First-principles data

| compound | space group | case | method | remark | work function Φ [eV] |
|---|---|---|---|---|---|
| CoGa2Al6 | Immm | (001)-oriented surface, 12.4 Å thin film | r²SCAN+rVV10 | doubtful: the k-mesh, or the interpolation on it, may be too coarse | 4.60 |
| NiCu4 | I4/m | (110)-oriented surface, 4.0 Å thin film | OFR2 | - | 4.47 |